Simulation summary

According to DFT (PBEsol), ThGa intermetallic (No. 63) (at the lattice parameters of ThAl) has a bulk modulus of 71 GPa.
At the DFT-LDA level, In2PAs (No. 156) shows a bulk modulus of 62 GPa.